Mo3Si4Ge2 [C2]
functional: LDA
remark: doubtful: it includes the strain energy of another functional's geometry
energy of mixing from MoSi2 and MoGe2 in the P6222 structure: 20.93 meV/atom